Simulation summary

K2CoBr6 in R-3m / r²SCAN+U+rVV10 / real part of the dielectric function at 633 nm 2.1 / imaginary part of the dielectric function at 633 nm 0.59
ThCr2Si2-type LaCo2P2 / r2SCAN / V_zz(La) -2.70 ×10²¹ V/m² / asymmetry parameter η of the La EFG tensor 0.00 / absolute value of eQV_zz/h at the lanthanum nucleus 13.5 MHz / highest La NQR frequency 2.89 MHz / V_zz(Co) -1.35 ×10²¹ V/m² / asymmetry parameter η of the Co EFG tensor 0.00
monoclinic Rh2IrZn in No. 8 / r2SCAN / NN Rh–Zn separation 2.62 angstrom / NN Rh–Ir separation 2.63 angstrom
Sc3ZnC2 in P63/mmc / r2SCAN / incompressibility 81 GPa